Computed values

## isolated Sn adatom on Ir(111)
transition-state theory on RPBE with r2SCAN+rVV10's prefactor results
remark: the same calculation in r2SCAN+rVV10 missed its lab check on barriers; only a scale, as the barrier is under 3 kT
hopping rate per path in the easiest direction at 250 °C: 1.4e+11 s⁻¹
hopping rate per path in the easiest direction at 400 °C: 2.3e+11 s⁻¹

## single Ta adatom on monolayer h-BN under 1.5% of biaxial tension
transition-state theory on r2SCAN+rVV10 results
remark: this method missed its lab check on barriers; the search for paths was incomplete; a saddle lies slightly off the traced path; the program warned about an electronic state; assumes that the spin changes freely along the path; functionals disagree on its spin
hopping rate per path in the easiest direction at 25 °C: 4e+08 s⁻¹
hopping rate per path in the easiest direction at 100 °C: 1.6e+09 s⁻¹
hopping rate per path in the easiest direction at 250 °C: 8.2e+09 s⁻¹
hopping rate per path in the easiest direction at 400 °C: 2e+10 s⁻¹

## isolated Mn adatom on Rh(100)
transition-state theory on RPBE with r2SCAN+rVV10's prefactor results
remark: the same calculation in r2SCAN+rVV10 missed its lab check on barriers
hopping rate per path in the easiest direction at 25 °C: 330 s⁻¹
hopping rate per path in the easiest direction at 100 °C: 34000 s⁻¹
hopping rate per path in the easiest direction at 250 °C: 6.7e+06 s⁻¹
hopping rate per path in the easiest direction at 400 °C: 1.2e+08 s⁻¹

## isolated V adatom on Ru(10-10)
transition-state theory on RPBE with PBEsol's prefactor results
remark: the same calculation in r2SCAN+rVV10 missed its lab check on barriers; the slab's magnetism may be an artefact
hopping rate per path in the easiest direction at 25 °C: 9.9e+07 s⁻¹
hopping rate per path in the easiest direction at 100 °C: 8.3e+08 s⁻¹
hopping rate per path in the easiest direction at 250 °C: 9.3e+09 s⁻¹
hopping rate per path in the easiest direction at 400 °C: 3.6e+10 s⁻¹

## a single Si adatom on Hf(0001)
transition-state theory on PBEsol results
remark: the same calculation in r2SCAN+rVV10 missed its lab check on barriers
hopping rate per path in the easiest direction at 25 °C: 2.9e+09 s⁻¹
hopping rate per path in the easiest direction at 100 °C: 1.3e+10 s⁻¹
hopping rate per path in the easiest direction at 250 °C: 7e+10 s⁻¹
hopping rate per path in the easiest direction at 400 °C: 1.8e+11 s⁻¹

## a single Ir adatom on monolayer WS2
transition-state theory on r2SCAN+rVV10 results
remark: this method missed its lab check on barriers
hopping rate per path in the easiest direction at 25 °C: 1.3e-05 s⁻¹
hopping rate per path in the easiest direction at 100 °C: 0.050 s⁻¹
hopping rate per path in the easiest direction at 250 °C: 640 s⁻¹
hopping rate per path in the easiest direction at 400 °C: 120000 s⁻¹

## a single C adatom on Mo(211)
transition-state theory on r2SCAN+rVV10 results
remark: this method missed its lab check on barriers; the slab's magnetism may be an artefact
hopping rate per path in the easiest direction at 25 °C: 4.2e-05 s⁻¹
hopping rate per path in the easiest direction at 100 °C: 0.13 s⁻¹
hopping rate per path in the easiest direction at 250 °C: 1100 s⁻¹
hopping rate per path in the easiest direction at 400 °C: 180000 s⁻¹

## isolated Ni adatom on Ta(110) under 1.5% biaxial compressive strain
transition-state theory on RPBE with r2SCAN+rVV10's prefactor results
remark: not checked against measurements
hopping rate per path in the easiest direction at 25 °C: 50000 s⁻¹
hopping rate per path in the easiest direction at 100 °C: 1.7e+06 s⁻¹
hopping rate per path in the easiest direction at 250 °C: 9e+07 s⁻¹
hopping rate per path in the easiest direction at 400 °C: 8.2e+08 s⁻¹